Simulation summary

BaCaW2O8 in #82, (001) in-plane biaxial strain of -1.5%, no out-of-plane cell relaxation by DFT-PBEsol => total energy per atom referenced to zero strain 4.212 meV per atom, ⟨σ_∥⟩ (tension positive) -2.912 GPa
YLuAl2O6 in P-3m1, -3.6% biaxial strain in the (0001) plane, other dimensions held by MACE-MPA-0 (machine-learned potential) => total energy per atom referenced to zero strain 36.86 meV per atom, ⟨σ_∥⟩ (tension positive) -15.36 GPa